DFT results

* Pb₈Cd(BO₃)₆ (R-3): DFT (r2SCAN) electron density of states mass 6.0 m_e, effective density of conduction states at 300 K 3.6e+20 per cm³, distance to the next conduction band 0.34 eV, hole mass 5.5 m_e, hole density of states mass 7.3 m_e, effective density of valence states at 300 K 4.9e+20 per cm³
* InSn2Br5 (I4/mcm): r2SCAN+rVV10 electron density of states mass 1.2 m_e, effective density of conduction states at 300 K 3.1e+19 per cm³, distance to the next conduction band 0.43 eV, hole mass 1.1 m_e, hole density of states mass 4.2 m_e, effective density of valence states at 300 K 2.1e+20 per cm³